Calculated properties

Crystal & Symmetry & Case & Theory & Remark & Result \\
\hline
Ba3In2O6 & I4/mmm & -1.6% biaxial strain in the (001) plane & SCAN0 & - & absorption edge at α = 10 μm⁻¹ 4.087 eV; n at 589 nm 1.927; 589 nm extinction coefficient 0.000; n at 193 nm 2.212; 193 nm extinction coefficient 0.314 \\
Ac1 Li2 Na1 P2 & P-3m1 & - & DFT (PBEsol) & - & crystal density 4.564 g/cm3; mean nearest-neighbour (NN) spacing 2.718 Å; lattice constant a 4.368 Å; unit cell dimension c 7.176 Å; avg. NN distance at the P site (10 neighbors) 2.920 Å \\
As3 Br2 Na1 O4 & Amm2 & - & DFT (PBEsol) & without LO-TO splitting & top zone-centre optical mode 589 cm-1 \\
Ca1 Co1 Pt1 Si2 & I-4m2 & - & DFT (PBEsol) & - & lowest Γ-point phonon frequency excluding acoustic modes (imaginary reported as negative) 156.7 cm-1 \\
ordered Mg0.25Hg0.75S0.25Te0.75 & R3m & - & DFT (PBEsol) & - & volume 32.0 Å^3/atom \\
Ba2 Br1 C2 & C2/c & - & DFT (PBEsol) & - & near-Fermi-level density of states (DOS, window half-width ≈ 0.2 eV) 0.383 states/eV per atom \\
ordered Ga0.375Al0.625P0.125As0.875 & Pm & - & PBE0-1/3 & - & absorption edge at α = 10 μm⁻¹ 4.174 eV; reflectivity at 589 nm 22.61 %; n at 589 nm 2.813; 589 nm extinction coefficient 0.000; n at 193 nm 3.481; 193 nm extinction coefficient 3.351 \\
calcium thioaluminate & I4/m & - & HSE06 hybrid DFT & doubtful & hole effective mass (harmonic mean over directions) 0.833 m_e \\